Calculated properties

Calculations on Ir3Co in I4/mmm, #139 (+2% [001] uniaxial strain) with GGA-PBEsol yield a net magnetic moment μ of 0.30 μB/atom.

Calculations on Ti4RhCo3 in P4/mmm, #123 (lattice fixed to that of Sc4RhCo3) with r²SCAN yield a net magnetic moment μ of 0.43 μB/atom.